First-principles data

Q: What does r2SCAN+rVV10 give for a free-standing (101) film of 6 cation layers cut from tetragonal (P42/nmc) ZrO2 (indexed on a 3.6 × 3.6 × 5.2 Å cell, bare) (remark: not checked against measurements)?
A: The surface stress along the cell's 7.19 Å edge (positive if tensile) is 5.35 N/m, the surface stress perpendicular to the cell's 7.19 Å edge (positive if tensile) is 4.50 N/m and the magnitude of the shear surface stress along the cell's 7.19 Å edge is 0.07 N/m.